Simulation summary

optB88-vdW predicts that MgTi2Pt2 (space group P4/mbm) (remark: doubtful: it includes the strain energy of another functional's geometry) has a formation energy from the elements of -0.8 eV per atom.
r²SCAN predicts that Rb3LaCl6 (space group C2/m) has a formation energy from the elements of -2.5 eV per atom.
LDA predicts that GaSi3Sn4Bi4 (space group Cm) has a formation energy from the elements of 0.3 eV per atom.
MACE-MPA-0 (machine-learned potential) gives ZnAl2SeTe3 (space group P1) a formation energy from the elements of -0.6 eV per atom.
r2SCAN+rVV10 gives Rh2Pt4In5Sn3 (space group Pm) (remark: doubtful: it includes the strain energy of another functional's geometry) a formation energy from the elements of -0.5 eV per atom.
MACE-MPA-0 (machine-learned potential) predicts that Cd2Cu3Si (space group P63/mmc) has a formation energy from the elements of 0.0 eV per atom.
AM05 gives Ga2AlTe4 (space group I-42m) a formation energy from the elements of -0.3 eV per atom.
r2SCAN+SOC predicts that Li5Cu (space group Amm2) (remark: doubtful: it includes the strain energy of another functional's geometry) has a formation energy from the elements of 0.1 eV per atom.
PET-OMat-S+D3(BJ) (machine-learned potential) predicts that Hf2SSe3 (space group P2/m) has a formation energy from the elements of -1.4 eV per atom.
PET-OMAD-S (machine-learned potential) gives Zn2GeTe4 (space group I-42m) a formation energy from the elements of -0.2 eV per atom.
r2SCAN+rVV10 predicts that Hf2Zr3S7Se3 (space group Cm) has a formation energy from the elements of -1.8 eV per atom.
vdW-DF3-opt2 gives MgPtAs (space group F-43m) (remark: doubtful: it includes the strain energy of another functional's geometry) a formation energy from the elements of -0.6 eV per atom.